First-principles data

Formula; System; Method; Length of the new hydrogen–boron bond in the reaction product [Å]
otherwise H-covered Si(001)-2×1, with its top layer of Ge; "reaction B(C2H5)2* → BH(C2H5)* + C2H4(g) (β-hydride elimination; the group's β H atom goes to the B atom that bore the alkyl) at the two atoms of one dimer (Ge-B(C2H5)2 and Ge-H), 2.36 nm² cell"; r2SCAN+rVV10; 1.20